r2SCAN+rVV10 run on Ru (0001), bare, reaction RuO4 → RuO3* + O* at a full inhibitor layer of 1,2,4-triazole (bound by triazole → C2H3N3*; 3.8 per nm²), less one molecule per cell,, lateral cell area: 1.57 nm² (remark: not checked against measurements; from a constrained structure, not a true saddle) finished: TS energy relative to separated reactants = -5.10 eV, change in transition-state energy on inhibition, inhibited minus uninhibited, most favourable site on each surface = 0.16 eV